Formula	Symmetry	Method	Remark	Net magnetic moment [μB per atom]
HAsO2	P21	r2SCAN+D4	-	0.0
Cu3P	P63/mmc	r2SCAN+rVV10	-	0.0
Nb2LiKO6	No. 146	r²SCAN	-	0.0
BaCuBi3	Pm-3m	r2SCAN+rVV10	-	0.0
Ni2Y	No. 139	PBE	-	0.0
MgB2C2	No. 60	r²SCAN	-	0.0
La2N	No. 166	r²SCAN	-	0.3
PdGeS3	No. 12	rev-vdW-DF2	-	0.0
Mo3AcLiO8	No. 156	r2SCAN+U	-	0.0
SrHgO2	R-3m	HSE06	-	0.0
Al2ZnGeP4	No. 17	r2SCAN+rVV10	-	0.0
RbIF2	C2/m	LDA	-	0.0
CaYPd4Au2	I4/mmm	PBEsol	-	0.0
CoRbCsH5	No. 40	r²SCAN	-	0.0
RbCdAs3O6	Ama2	r²SCAN	-	0.0
BiTlPdBa	No. 63	r2SCAN+rVV10	-	0.0
BeLi2O2	No. 164	r²SCAN	-	0.0
NbZrYN3	No. 156	PBEsol	-	0.0
Cu2LiBr3	No. 44	r²SCAN	-	0.0
BeKSb	No. 129	HSE06	-	0.0
AuK2	No. 225	r²SCAN	-	0.2
ScTiTaO6	C2/m	PBEsol	-	0.0
Ga2BaH2	No. 164	r2SCAN+D3	-	0.0
HoRu2P2	I4/mmm	r²SCAN	4f moments left out	0.0
MgIr3	Imm2	r²SCAN	-	0.0
CdSb2Te4	No. 166	r2SCAN+rVV10	-	0.0
Pt4Sr2As3	No. 119	r²SCAN	-	0.0
MoO3·H2O	No. 5	PBEsol	-	0.0
Zn2Li	No. 227	r²SCAN	-	0.0
In3Se2Cl5	P3	HSE06+D3	-	0.0
CsCl-type CuSc	-	r²SCAN	-	0.0
NbO3CN	No. 8	rev-vdW-DF2	-	0.0